CH3|Si1Ge4Si1|Br at +2% strain with 20×10¹² electrons per cm²; VASP (PBE, rigid bands); band gap change due to the Stark effect: -95 meV; applied gate bias: 3.28 V; capacitive effective thickness: 1.93 nm